According to HSE06 ΔSCF on r2SCAN geometries, the (N<sub>i</sub>–Bi<sub>Si</sub>) defect complex in diamond cubic elemental silicon (charge 0, atom: N with 3 Si at 1.72 to 1.77 Å, part of the defect) (remark: such values missed their lab check; one k-point can split like atoms by about 0.3 eV) has a N 1s BE shift referenced to the nitrogen-on-silicon defect with charge -1 of -0.50 eV.

According to optB86b-vdW, a 5-layer stack of BN in Ab Ba Ac Ca Ac stacking (stacking written from the bottom layer up, anion sites capitalized) (remark: not checked against measurements) has a lattice const. (fixed to the 1L value) of 2.510 angstrom, a per-interface interlayer cohesive energy of 25.41 meV/Å^2, a change in electrostatic potential from the bottom vacuum to the top vacuum of 147.6 mV and a vertical electric polarisation P_2D (upwards taken as positive) of 1.307 pC/m.